Calculated properties

According to LDA, ordered Zr0.5Hf0.5Pd (No. 65) has a calculated energy band gap of 0.00 eV. According to rev-vdW-DF2, InGaBAs3 (No. 1) has a calculated energy of the lowest unoccupied state relative to the highest occupied state of 0.089 eV. According to HSE12s, a Co atom occupying a Ni lattice site (CoNi) (site 1 of 2) in BaNi4O8 (No. 166) (25% Co doping) has a net spin magnetic moment per cell of 1 μB and a largest on-site spin moment of 0.915 μB. At the PBEsol level, a neutral O interstitial (O_i) in Ba2TiRuO6 (No. 123) (relative to the pure elements, supercell of 30 atoms) (remark: doubtful) shows a formation enthalpy of 2.14 eV. At the LDA level, a Pb atom occupying an In lattice site (PbIn) in AgZn2InTe4 (No. 121) (site fraction 1/4) (remark: doubtful) shows a net spin magnetic moment per cell of 0.497 μB and a largest on-site spin moment of 0.097 μB. At the r2SCAN level, Al4GaN3As2 (P1) shows a heat of formation of -0.84 eV/atom. According to BEEF-vdW, a Sn atom occupying a Ni lattice site (SnNi) in Ni3N (No. 182) (site fraction 1/18) (remark: doubtful: it includes the strain energy of another functional's geometry) has a substitutional energy of 1.41 eV. At the HSE06 level, Nb8Fe (No. 69) (remark: doubtful: it includes the strain energy of another functional's geometry) shows a heat of formation of 0.15 eV/atom. At the r2SCAN level, a neutral Sn monovacancy (VSn) in SnSi5C6 (No. 115) (calculated in a cell of 48 atoms) shows an average displacement of first-nearest-neighbor atoms away from the defect site of 0.105 Å and a largest atomic shift in the host crystal of 0.105 Å. According to PBEsol, In2Ga2Al3N7 (No. 8) has a m_e* of 0.18 m_0. At the r2SCAN level, neutral antisite Sn on the Sc sublattice (SnSc) (14-fold site) in Sc4RuRh2Sn (No. 166) (calculated in a cell of 32 atoms) shows an electronic DOS in a window of about ±0.4 eV centered on the Fermi energy of 0.453 states/eV per atom. When ZnSnO3 (phase not stated) is measured, the band gap is 3.5 eV (1e+20 carriers per cm³). According to HSE06, a Ge atom occupying a Sn lattice site (GeSn) in ZnSnO3 (No. 155) (7.14% Ge doping) has a calculated maximum bandgap in the neighbourhood of the Fermi energy of 3.128 eV and a calculated energy of the lowest unoccupied state relative to the highest occupied state of 3.128 eV. At the r2SCAN level, a neutral Pt monovacancy (VPt) (8-fold site) in LaPt4Ni (No. 162) (calculated in a cell of 36 atoms) shows an electronic DOS in a window of about ±0.4 eV centered on the Fermi energy of 0.725 states/eV per atom. At the PBEsol level, a neutral Cu-on-Se antisite (site 1 of 3) in Ba2ThCu2Se5 (C2/m) (30-atom cell) shows a calculated maximum bandgap in the neighbourhood of the Fermi energy of 0.758 eV and a calculated energy of the lowest unoccupied state relative to the highest occupied state of 0.000 eV. According to rVV10, W2Sn2Te3S5 (No. 1) (remark: doubtful: the cell and its end members may not have kept one structure) has a mixing energy relative to WSnTe4 and WSnS4 in the Cm structure of -4.665 meV per atom. According to HSE06, a neutral Se interstitial (Se_i) in SrYAgSe3 (No. 12) (calculated in a cell of 36 atoms) has a calculated maximum bandgap in the neighbourhood of the Fermi energy of 1.522 eV and a calculated energy of the lowest unoccupied state relative to the highest occupied state of 1.522 eV.